Calculated properties

Crystal, Space group, System, Method, Result
NaFe21O32, C2, transition: Curie, r2SCAN linear response, mean-field Curie temperature by linear response 1306 K; Curie-Weiss temperature by linear response -1357 K; spin-wave stiffness by linear response 1014 meV Å²
Fe2LuSiC, #63, -, r2SCAN, bulk modulus 149 GPa
Er4Mn3Rh13B4, Amm2, -, r2SCAN, volume 15 Å³ per atom
CuSi2, #63, -, r2SCAN, formation energy 0.2 eV per atom
Gd2Mo3O12 (gadolinium molybdate), #32, -, r2SCAN, gain of a spin spiral over the lowest collinear order 0.0 meV per magnetic atom; angle from collinear of the spiral's nearest spins that turn 0.00 °; twist of the spin spiral 0 ° per nm
HfMn3SrN5, #63, -, r2SCAN, density 6.77 g/cm³; energy above competing phases 45 meV/atom; cohesive energy 5.14 eV/atom; states at Fermi level 0.17 per eV per atom
WV2O7, #194, -, r2SCAN+U+rVV10, calculated band gap 0.0 eV
Ti8MnPd3In4, P4/mmm, (101) surface, r2SCAN, surface energy 1.4 J/m²
Cs12BaI14, R-3, -, r2SCAN, formation energy -1.8 eV per atom
BeMoO4 (beryllium molybdate), #82, -, diffusion Monte Carlo on cohesion (with LDA's fixed nodes), cohesive energy by diffusion Monte Carlo 5.61 eV per atom
SnCo10Fe7Ge2, #139, -, r2SCAN, calculated band gap 0.0 eV
NiIr7, Fm-3m, -, PBEsol+DMFT at 600 K with a fixed double counting, "magnetic ions' share of the states at the poorer edge of the gap by DMFT, taken as 0 if there is no gap or a wide band sets it 0.00 %"
In2Ge2S3, #156, -, r2SCAN+rVV10, volume 24 Å³ per atom
Al2Be3B3P3O18, #190, -, HSE06, net magnetic moment 0.0 μB per atom
BiInO3 (bismuth indate), #2, (012)-oriented surface, r2SCAN, surface energy 0.6 J/m²
Nb2F, C2/m, no spin, r2SCAN, volume 16 Å³ per atom